Calculated properties

1. baddeleyite-type hafnium oxide, hafnium–oxygen divacancy, on O bonded to 3 Hf at 2.08 Å on average, magnetization 1 μB per cell at charge -1 and 0 μB per cell at charge -2: DD-r²SCAN (remark: one charge is never the lowest (negative U)) transition level above valence band (-1/-2) 2.01 eV, transition level below conduction band (-1/-2) 4.57 eV